DFT results

Within PBE+D3, neutral antisite selenium on the sulfur sublattice (Se_S) in In3GaSe3S (space group P3m1) (supercell size: 32 atoms, reference: pure elements) (remark: doubtful: it includes the strain energy of another functional's geometry) is found to have a formation energy E_f of 0.22 eV.
Within DFT (PBEsol), neutral antisite tellurium on the germanium sublattice (Te_Ge) in a sheet of GeSb2Te4 (supercell size: 28 atoms, reference: pure elements) is found to have a formation energy E_f of 0.67 eV.
Within DFT (PBEsol), the neutral germanium vacancy (V_Ge) in GeSi2O6 (space group C2) (supercell size: 36 atoms, reference: pure elements) (remark: doubtful: it includes the strain energy of another functional's geometry) is found to have a formation energy E_f of 13.03 eV.
The neutral oxygen vacancy (V_O) in alpha-NaAlO2 (biaxially strained by +1.2% in the (0001) plane (ordered-cell indices), supercell of 28 atoms, chemical potentials of the pure elements) was studied in RPBE (remark: doubtful: it includes the strain energy of another functional's geometry), where its formation energy E_f equals 6.31 eV.
Within DFT (PBE), the neutral tungsten vacancy (V_W) in WAs2 (space group C2/m) (supercell of 36 atoms, under arsenic-rich conditions) is found to have a formation energy E_f of 0.45 eV.
Within r2SCAN meta-GGA, neutral antisite silicon on the germanium sublattice (Si_Ge) in zinc-blende SiGe (supercell of 32 atoms, under germanium-rich conditions) (remark: doubtful: it includes the strain energy of another functional's geometry) is found to have a formation energy E_f of -0.08 eV.
A neutral Te vacancy (next to 2 Cd and 2 Mg) in MgCdHgTe3 (space group Imm2) (30-atom cell, from the pure elements) was studied in PET-OMAD-S (machine-learned potential), where its formation energy E_f equals 2.62 eV.
The neutral aluminum vacancy (V_Al) (site 2 of 4) in CuAl7 (space group C2/m) (supercell of 32 atoms, under copper-rich conditions) was studied in PET-OMat-S (machine-learned potential), where its formation energy E_f equals 0.48 eV.
Neutral antisite platinum on the sulfur sublattice (Pt_S) in Pt3S2Se4 (space group C2/m) (supercell size: 27 atoms, reference: pure elements) was studied in PET-OMat-S (machine-learned potential) (remark: doubtful: it includes the strain energy of another functional's geometry), where its formation energy E_f equals 1.05 eV.
The neutral chlorine self-interstitial (Cl_i) in Mg3ICl5 (space group P31m) (supercell size: 27 atoms, reference: pure elements) was studied in rev-vdW-DF2, where its formation energy E_f equals 1.53 eV.
The neutral tellurium vacancy (V_Te) (site 1 of 5) in Bi5SbSeTe5 (space group P3m1) (supercell size: 36 atoms, reference: pure elements) was studied in PBEsol+D3 (remark: doubtful: it includes the strain energy of another functional's geometry), where its formation energy E_f equals 1.86 eV.
Within PET-MAD-S 1.6 (machine-learned potential), the neutral cadmium vacancy (V_Cd) (site 1 of 5) in Cd5Se2Te3 (space group Cm) (supercell size: 30 atoms, reference: pure elements) is found to have a formation energy E_f of 2.91 eV.
A neutral lattice vacancy (V_Ag) (site 2 of 2) in Ag (space group C2/m) (supercell size: 27 atoms, reference: pure elements) was studied in DFT (PBEsol) (remark: doubtful), where its formation energy E_f equals 0.92 eV.
Within DFT (PBEsol), neutral hydrogen in an interstitial position (H_i) in CrF3 (space group R-3c) (supercell of 32 atoms, under chromium-rich conditions) is found to have a formation energy E_f of 1.12 eV.
Within DFT (PBEsol), the neutral silicon vacancy (V_Si) (site 3 of 3) in TaSiC2 (space group P3m1) (supercell size: 36 atoms, reference: pure elements) is found to have a formation energy E_f of 5.09 eV.
The neutral selenium vacancy (V_Se) (next to 3 Sn) in ZrSnSe4 (space group P-3m1) (supercell size: 24 atoms, reference: pure elements) was studied in PET-MAD-S 1.6+D3(BJ) (machine-learned potential), where its formation energy E_f equals 1.67 eV.